Calculated properties

Calculations on As on O's site in rhombohedral YOF (R-3m) with HSE06 (remark: the host's gap may be too narrow; not checked against measurements) yield a transition level above valence band (+5/+3) of 2.69 eV, a transition level below conduction band (+5/+3) of 3.95 eV, a transition level above valence band (+3/+1) of 3.11 eV and a transition level below conduction band (+3/+1) of 3.53 eV.

Calculations on Crᵢ in ordered Hf₀.₅Zr₀.₅O₂ (P2₁, #4) (ordered phase of the alloy) with r2SCAN with HSE06 band edges (remark: a lower state may be missing; less sure for a partly filled d or f shell; the host's gap may be too narrow) yield a transition level above valence band (+3/+2) of 3.45 eV, a transition level below conduction band (+3/+2) of 2.26 eV, a transition level above valence band (+2/+1) of 3.87 eV, a transition level below conduction band (+2/+1) of 1.84 eV, a transition level above valence band (-1/-2) of 4.82 eV and a transition level below conduction band (-1/-2) of 0.88 eV.

With r2SCAN, we obtain for the Ca_Ga–S_N complex in gallium mononitride (GaN) (energetically preferred configuration in each charge state) (remark: not checked against measurements) a transition level above valence band (+1/0) of 0.02 eV, a pressure coefficient of the transition level's height above the valence band (+1/0) of -1 meV/GPa and a pressure coefficient of the transition level's depth below the conduction band (+1/0) of 37 meV/GPa.

Calculations on Fe_Si in 3C-carborundum (overall spin moment 3 μB when the defect charge is +1, 4 μB when it is 0) with HSE06 yield a transition level above valence band (+1/0) of 0.55 eV and a transition level below conduction band (+1/0) of 1.67 eV.

Calculations on Taᵢ in cubic ordered Ga₀.₂₅Al₀.₇₅P (P4̄3m, #215) (ordered phase of the alloy) with DD-RSH-CAM (remark: a lower state may be missing; spin-orbit coupling matters here, and is left out; less sure for a partly filled d or f shell; this method missed its lab check) yield a transition level above valence band (+2/+1) of 1.21 eV, a transition level below conduction band (+2/+1) of 1.25 eV, a transition level above valence band (+1/0) of 1.89 eV and a transition level below conduction band (+1/0) of 0.57 eV.

With dielectric-dependent range-separated hybrid r2SCAN, we obtain for free-standing 1T-PtSe₂ monolayer with Ir at the Pt site (remark: a charge is only barely stable; such values missed their lab check) a transition level above valence band (+1/0) of 0.14 eV, a transition level below conduction band (+1/0) of 2.34 eV and a transition level relative to the vacuum level (+1/0) of -6.30 eV.

With HISS, we obtain for the Ge_Al–V_N complex in aluminium nitride (AlN) (total magnetic moment 1 μB for q = -1 and 0 μB for q = -2, metastable configuration at q = -2) (remark: one charge is never the lowest (negative U); this method missed its lab check) a transition level above valence band (-1/-2) of 5.81 eV and a transition level below conduction band (-1/-2) of 0.81 eV.

Calculations on Ge on Si's site next to a vacancy of O in α-quartz SiO2 (P3221) (net spin 1 μB at charge +1 and 0 μB at charge 0, in a metastable form at charge +1) with HISS (remark: one charge is never the lowest (negative U); this method missed its lab check) yield a transition level above valence band (+1/0) of 1.66 eV and a transition level below conduction band (+1/0) of 7.31 eV.

With DD-RSH-CAM, we obtain for Bᵢ in cristobalite-like germanium(IV) selenide (I4̄2d, #122) (remark: a lower state may be missing; this method missed its lab check) a transition level above valence band (-1/-3) of 2.32 eV and a transition level below conduction band (-1/-3) of 0.53 eV.

Calculations on the Ca_Hf–W_Hf complex in monoclinic hafnium(IV) oxide (P2₁/c, #14) (energetically preferred configuration in each charge state) with DD-r2SCAN (remark: not checked against measurements) yield a transition level above valence band (0/-1) of 3.68 eV, a pressure coefficient of the transition level's height above the valence band (0/-1) of 13 meV/GPa and a pressure coefficient of the transition level's depth below the conduction band (0/-1) of -5 meV/GPa.

With r2SCAN, we obtain for Ta_Al in α-aluminum(III) oxide (total magnetic moment 1 μB for q = -3 and 0 μB for q = -4, metastable configuration at q = -4) (remark: one charge is never the lowest (negative U); one charge would lose its carrier to a band; this method missed its lab check) a transition level above valence band (-3/-4) of 7.38 eV and a transition level below conduction band (-3/-4) of -0.23 eV.

With PBEsol on r2SCAN geometries, we obtain for an extra Sb atom in amorphous sp²-bonded BN (mean over cells' lowest sites) (remark: not checked against measurements; the glass is a bond-switching model; inside a band) a transition level above valence band (+3/+2) of -0.24 eV.

Calculations on B on As's site in Al8SbAs7 (F-43m) (an ordered alloy, on the 4b site with 4 Al neighbours at a mean 2.48 Å) with DD-RSH-CAM (remark: may be too deep) yield a transition level above valence band (-1/-2) of 0.67 eV and a transition level below conduction band (-1/-2) of 1.12 eV.

With r2SCAN+rVV10 + spin-orbit coupling, we obtain for the Ti_W defect in freestanding single-layer 2H-WS₂ at −2% biaxial strain (remark: such values missed their lab check) a transition level above valence band (0/-1) of 0.56 eV, a transition level below conduction band (0/-1) of 1.20 eV, a transition level relative to the vacuum level (0/-1) of -5.09 eV, a transition level above valence band (-1/-2) of 1.50 eV, a transition level below conduction band (-1/-2) of 0.26 eV and a transition level relative to the vacuum level (-1/-2) of -4.15 eV.

Calculations on C on Ge's site next to P on Ge's site in diamond-cubic Ge (Fd-3m) (net spin 0 μB at charge +1 and 1 μB at charge 0) with HSE06 (remark: the pair isn't bound at some charges) yield a transition level above valence band (+1/0) of 0.45 eV and a transition level below conduction band (+1/0) of 0.34 eV.

Calculations on Taᵢ in monoclinic ordered Sc₀.₁₂₅Al₀.₈₇₅N (Cm, #8) (ordered phase of the alloy) with DD-RSH-CAM (remark: a lower state may be missing; spin-orbit coupling matters here, and is left out; less sure for a partly filled d or f shell; a charge may not be stable; this method missed its lab check) yield a transition level above valence band (-1/-2) of 5.70 eV, a transition level below conduction band (-1/-2) of 0.30 eV, a transition level above valence band (-2/-3) of 5.90 eV and a transition level below conduction band (-2/-3) of 0.10 eV.

Calculations on the P_Si–Oᵢ complex in beta-trisilicon tetranitride (total magnetic moment 0 μB for q = +1 and 1 μB for q = 0, metastable configuration at q = 0) with HISS (remark: the pair isn't bound at some charges; this method missed its lab check) yield a transition level above valence band (+1/0) of 4.68 eV and a transition level below conduction band (+1/0) of 1.95 eV.

With DD-r2SCAN, we obtain for Ir on Zn's site in wurtzite ZnO (P63mc) (in its lowest form at each charge) (remark: not checked against measurements) a transition level above valence band (+2/+1) of 1.77 eV, a pressure coefficient of the transition level's height above the valence band (+2/+1) of -14 meV/GPa and a pressure coefficient of the transition level's depth below the conduction band (+2/+1) of 29 meV/GPa.

Calculations on an isolated Rh atom dissolved interstitially in a-C:H (H atomic fraction 36%) (mean over the most stable site of each cell) with PBEsol on r2SCAN geometries (remark: not checked against measurements; the glass is a bond-switching model) yield a transition level above valence band (0/-1) of 1.69 eV.

With DD-r2SCAN, we obtain for La_Ca in cubic calcium difluoride (CaF₂) (Fm3̄m, #225) (overall spin moment 0 μB when the defect charge is -1, 1 μB when it is -2) a transition level above valence band (-1/-2) of 11.79 eV and a transition level below conduction band (-1/-2) of 0.97 eV.

Calculations on the Bi_Si–Niᵢ complex in elemental silicon (Si) (overall spin moment 0 μB when the defect charge is +1, 1 μB when it is 0) with r2SCAN (remark: the pair isn't bound at some charges; depends on the cell's size; this method missed its lab check) yield a transition level above valence band (+1/0) of 0.69 eV and a transition level below conduction band (+1/0) of 0.08 eV.

With G₀W₀@r2SCAN + r2SCAN relaxation energies, we obtain for Bi on P's site in InAl3P4 (P-43m) (an ordered alloy) (remark: spin-orbit coupling matters here, and is left out; the host's gap may be too narrow; not converged with the cell's size; not checked against measurements) a transition level above valence band (+1/0) of 0.29 eV.

Calculations on Cd on Ta's site in Aurivillius-phase SrBi2Ta2O9 (Cmc21) with HSE06 (remark: a charge may not be stable; the carriers may be the host's own; the host's gap is unsure) yield a transition level above valence band (+2/+1) of 0.47 eV and a transition level below conduction band (+2/+1) of 3.29 eV.

With r2SCAN with HSE06 band edges, we obtain for Bi_Y in monoclinic YAl₃N₄ (Cm, #8) (ordered phase of the alloy) (remark: spin-orbit coupling matters here, and is left out; the host's gap may be too narrow) a transition level above valence band (+2/+1) of 1.61 eV, a transition level below conduction band (+2/+1) of 2.10 eV, a transition level above valence band (+1/0) of 2.30 eV and a transition level below conduction band (+1/0) of 1.41 eV.